## tetragonal In2GaAlP4 in P-4m2, No. 115
GFN1-xTB (tight binding) results
mean atomic volume: 23.8 Å³ per atom